First-principles data

| Compound | System | Functional | Remark | Gibbs free energy of the product complex relative to the separated reactants at 25 °C [kJ mol⁻¹] |
|---|---|---|---|---|
| aqueous cleavage of the Si-O bond of Si(OH)3-OB(OH)3⁻ (a cluster model of borosilicate glass) by water (helped by H3PO4) | 3 additional explicit H₂O, etchant at 1 mol L⁻¹, associative reaction path | PBE0-D3(BJ)/SMD//B3LYP-D4 | this method missed its lab check | -19.7 |
| HF-induced splitting of GeCl$_3$-OGeH$_3$ (GeO$_2$ model cluster) at its Ge–O bond under aqueous conditions | 3 additional explicit H₂O, etchant at 1 mol L⁻¹, associative reaction path | LC-ωPBE-D3(BJ)/SMD//B3LYP-D4 | this method missed its lab check | 21.0 |
| the aqueous cleavage of the Ge-H bond of Ge(OH)3-H by OH⁻ | 3 further explicit waters, etchant at 1 mol/L, associative path | DLPNO-CCSD(T)/CBS//B3LYP-D4 plus ωB97M-V/SMD solvation | this method missed its lab check | -17.7 |
| oxidative attack of H$_2$O$_2$ on the Ge–Si bond of the Ge(SiH$_3$)(OH)$_2$–SiH$_3$ cluster model of SiGe in water | 1 further explicit water, etchant at 1 mol/L, multistep oxidation | ωB97M-V/C-PCM//B3LYP-D4 | this method missed its lab check | -444.8 |
| aqueous-phase hydrolysis of the Si-Ge linkage by water in the Si(GeH$_3$)$_2$F-GeH$_3$ cluster representing SiGe | associative mechanism, in pure water, 3 extra water molecules treated explicitly | r2SCAN-D4/SMD//B3LYP-D4 | this method missed its lab check | -57.5 |
| H$_3$PO$_4$-promoted aqueous-phase hydrolysis of the Si-Ge linkage in the Si(GeH$_3$)(OH)$_2$-GeH$_3$ cluster representing SiGe | 3 additional explicit H₂O, etchant at 1 mol L⁻¹, associative reaction path | r2SCAN-D4/SMD//B3LYP-D4 | this method missed its lab check | -76.5 |
| aqueous Ge-Si scission with HF$_2$⁻ as the etching species (Ge(SiH$_3$)(OH)$_2$-SiH$_3$ cluster for SiGe) | no further explicit waters, etchant at 1 mol/L, associative path | DLPNO-CCSD(T)/CBS//B3LYP-D4 plus ωB97M-V/SMD solvation | this method missed its lab check; with so few waters the separated reactants lie too high, so the etchant seems too reactive | -28.2 |
| the aqueous cleavage of the Si-O bond of Si(OH)3-OCH3 (a cluster model of deposited SiO2) by HF | 3 further explicit waters, etchant at 1 mol/L, associative path | ωB97M-V/C-PCM//B3LYP-D4 | this method missed its lab check | -6.0 |